First-principles data

With r2SCAN+rVV10//rev-vdW-DF2, we obtain for HCOOH* dissociation to CHOH* + O* on CH2CHCH2/Rh(211) with 2.8 CH2CHCH2 species/nm² (1.07 nm² surface supercell) (remark: not checked against measurements; the layer rearranges into a higher form than its reference, and a lower one may exist; the slab's lower magnetic state isn't used) a ΔE of reaction with adsorbates at infinite separation of 0.19 eV.
Calculations on SiHCl3(ads) → SiHCl2(ads) + Cl(ads) on Si-terminated IrSi(011), axes b < a < c, at an Ir precoverage of 19.1 nm⁻² (1.57 nm² surface supercell) with optB88-vdW//rev-vdW-DF2 (remark: not checked against measurements; the surface itself rearranges; it may split as it lands; an adsorbed state may be short-lived) yield a ΔE of reaction with adsorbates at infinite separation of -1.62 eV.
Calculations on the reaction Si-O + NH3 → Si-NH2 + H-O of one molecule with one Si-O bond in amorphous Si30B8O72 (borosilicate glass, 4 B : 15 Si) (at one 1.63 Å bond picked for a low transition state and for a low product, with the attacked Si bonded to 4 O, and the leaving O to 1 B and 1 Si at an angle of 137° to the bond) with r2SCAN+rVV10 (remark: this method missed its lab check on reaction energies; the glass is a bond-switching model) yield a ΔE_r with respect to the isolated gas molecule and the empty glass host (exothermic if < 0) of -0.35 eV.
Calculations on the reaction Ir(cod)(Cp)* + O* → Ir(cod)* + cyclo[CH(O)CHCHCHCH]* on Ir(211) (cod: 1,5-cyclooctadiene) with RPBE//rev-vdW-DF2 (remark: this method puts whole depositions too far uphill; an adsorbate's ring lies on the surface, and has nearly left its metal) yield a ΔE of reaction with adsorbates at infinite separation of -1.07 eV.
With r2SCAN+rVV10//rev-vdW-DF2, we obtain for SiBrI2* dissociation to SiI2* and Br* on Mo/Si-terminated t-MoSi2(110) (remark: not checked against measurements) a ΔE of reaction with adsorbates at infinite separation of -0.03 eV.
With r2SCAN+rVV10, we obtain for the reaction Mg-O + NH3 → Mg-NH2 + H-O of one molecule with one Mg-O bond in MgSiO3 with an amorphous structure (at a representative 1.96 Å Mg–O bond, with the attacked Mg coordinated by 4 O, and the leaving O by 1 Si and 3 Mg at 90°, 95° and 156° to that bond) (remark: this method missed its lab check on reaction energies; a learned potential made the glass; other bonds change too; the search is unsure in glasses with a metal; the attacked bond doesn't fully break) a ΔE_r with respect to the isolated gas molecule and the empty glass host (exothermic if < 0) of 1.32 eV.
With r2SCAN+rVV10, we obtain for the etch step (*Ge)2GeBr2 + HCl(g) → (*Ge)GeBr2Cl + *GeH (HCl breaking the Ge-Ge back bond; once the site has reacted with 1 Br2) on Ge(111) with a full layer of Br, one on each top Ge atom (surface unit cell of 1.25 nm²) (remark: not checked against measurements; an adsorbed atom starts beneath the surface; includes the strain of a crowded layer; other bonds change too; the path was followed in a higher electronic state) an energy of the product relative to the separated reactants of -1.70 eV.
Calculations on the decomposition of surface-bound Mo(C6H6)2 to surface-bound Mo(C6H6) and C6H6 on silicon-terminated Mo5Si3(110) with r2SCAN+rVV10//rev-vdW-DF2 (remark: this method puts whole depositions too far uphill) yield a ΔE of reaction with adsorbates at infinite separation of -2.44 eV.